Calculated properties

- O_ad on PtSi(011) (Si termination), b < a < c setting, O coverage 1.3 nm⁻², lowest-energy site: rev-vdW-DF2 (remark: metastable, as a structure with a displaced host atom lies lower) largest atomic displacement in the host lattice 0.08 angstrom, host-lattice strain energy 0.04 eV
- OH-terminated α-cristobalite SiO2(101) with 4.9 single Si-OH groups per nm², band of the bend of OH bonded to Si (mixed with the motion of the slab's own bonds; the lower in wavenumber of 2 such; one mode per cell) at the reacting site after the step O-HfBr3* + NH3 → O-HfBr2(NH2)* + HBr (earlier: HfBr4 binds at O-H and loses Br as HBr), supercell cross-section 1.6 nm²: PBEsol (remark: such values missed their lab check in r2SCAN+rVV10; another conformer than in r2SCAN+rVV10; the product may have lower forms; less sure, as it couples to atoms that were held) ω_harm 865 cm⁻¹
- Bi replacing Au at the Σ7 (321)[-111] symmetrical tilt grain boundary in face-centred cubic Au, Bi at one atom per 0.32 nm² of GB, loading along the GB normal at 0 K, no Poisson relaxation, 44-site bicrystal cell, narrowest dimension 5.1 Å, GB separation 12 Å, strain from clean bicrystal length L0, σ > 0 in tension: PBEsol tensile stress at 13.5% strain 9.6 GPa
- layered hexagonal AlN alloyed with Ca and Si (16.7% and 16.7% of the cation sublattice, respectively), flat layers imposed, Al32Ca8Si8N48 SQS supercell, one configuration, coherent with wurtzite (0001) at +1% biaxial strain: PBEsol (remark: the same calculation in HSE06 missed its lab check) computed E_gap (counting any defect levels) 2.4 eV
- amorphous In-Ga-Zn oxide (In:Ga:Zn = 1:3:6), Zn atom (bonded to 5 O; 2.70 Å from the defect) at interstitial H (charge -1; as a hydroxyl; nearest metals Zn at 2.6 Å, Zn at 2.6 Å, Zn at 2.6 Å, Ga at 2.7 Å and Zn at 2.7 Å): r2SCAN (remark: not checked against measurements; a learned potential made the glass; metals trap two of the electrons, and in HSE06 such forms are almost never as stable as charge +1; includes a lasting rearrangement of the glass; without the cell's charged background, about 0.2 eV higher per unit of positive charge; with the core hole its sign may differ) initial-state Zn 1s core-level binding energy shift relative to the Zn average in the defect-free film 0.17 eV, Zn 1s BE shift (initial state only, same atom, defective minus pristine) 0.32 eV
- monoclinic zirconium dioxide (P21/c), Cr_Zr defect, charge +1, spin 1/2, about C1 symmetry, nucleus: Zr with 7 O at 2.03 to 2.30 Å, 3.13 Å from the atom with the most spin: r2SCAN on HSE06 geometries (remark: hardly checked against measurements for such a metal; the isotropic part is numerically unsure by about 3 MHz; the isotropic part lacks core polarization; in a test radical the isotropic part was over 25% off the all-electron value) isotropic hyperfine parameter a for zirconium-91 -20.7 MHz
- gaseous GaH2(AsH3), name: (arsine)dihydridogallium: G0W0@ωB97X-D3(BJ)//ωB97X-D3(BJ) (remark: not checked against measurements) electron binding energy of occupied level 7, numbered downward from the highest with degenerate levels taken together 14.4 eV, electron binding energy of occupied level 8, numbered downward from the highest with degenerate levels taken together 14.9 eV, electron binding energy of occupied level 9, numbered downward from the highest with degenerate levels taken together 21.8 eV, electron binding energy of occupied level 10, numbered downward from the highest with degenerate levels taken together 25.3 eV
- gaseous SnOF2, name: difluorooxotin: binary-encounter-Bethe (BEB) theory on G0W0 levels//ωB97X-D3(BJ) (remark: not checked against measurements) electron-impact total ionization cross section (TICS) at 12 eV 0.0615 Å², electron-impact total ionization cross section (TICS) at 15 eV 0.540 Å², electron-impact total ionization cross section (TICS) at 20 eV 1.87 Å², electron-impact total ionization cross section (TICS) at 30 eV 4.11 Å², electron-impact total ionization cross section (TICS) at 50 eV 6.31 Å², electron-impact total ionization cross section (TICS) at 70 eV 7.10 Å²
- a-InGaZnO (In:Ga:Zn = 5:1:6), O atom (bonded to 2 In and 2 Zn; 2.70 Å from the defect) at interstitial H (charge -1; as H on metal; nearest metals Zn at 1.6 Å, Zn at 1.7 Å, In at 3.1 Å, In at 3.4 Å and Zn at 3.4 Å): LAK on r2SCAN geometries (remark: such values missed their lab check; a learned potential made the glass; usually not the lowest form at this charge; includes a lasting rearrangement of the glass) ¹⁷O C_Q 4.34 MHz
- monolayer PtSSe on monolayer HfS2, S-Pt-Se from the bottom, in AbC AbC stacking, sites labeled bottom to top, uppercase for anions and lowercase for cations, strained to the same lattice parameter: rev-vdW-DF2 with spin-orbit coupling (remark: not checked against measurements) VBM energy at 0.28 of the way from Γ to K, with the vacuum level above the slab set to zero -5.459 eV, proportion of the valence-band-edge state localised in layer 1 from the bottom 17 %, proportion of the valence-band-edge state localised in layer 2 from the bottom 83 %, CB edge position (M point) vs. top vacuum level -4.794 eV, wavefunction weight on layer 1 from the bottom at the conduction band edge Ec 99 %, wavefunction weight on layer 2 from the bottom at the conduction band edge Ec 1 %
- chlorinated rutile TiO2(110), with 2.6 terminal Cl and 2.6 bridging Cl per nm², O atom (bonded to Ru, and to Ti of the surface; one of 2 alike) of intact adsorbed RuO4, surface coverage 0.87 nm⁻²: r2SCAN ΔSCF on r2SCAN+rVV10 geometries (remark: not checked against measurements; less sure, as electrons probably drifted into a level that the hole pulls down) chemical shift ΔEb of the oxygen 1s binding energy relative to oxygen bonded to ruthenium in RuO4 vapour -1.21 eV, electronic relaxation part of the oxygen 1s XPS shift, referenced to O attached to Ru in RuO4 vapour -2.45 eV
- niobium nitride (P-6m2), one C atom captured by the N monovacancy, C adjacent to 6 Nb and 2 N: r2SCAN (remark: not checked against measurements) binding energy Eb between the vacancy and the C interstitial (zero-point vibrations omitted, positive if binding is favourable) 8.04 eV, binding energy Eb between the vacancy and the C interstitial (zero-point vibrations included, positive if binding is favourable) 8.07 eV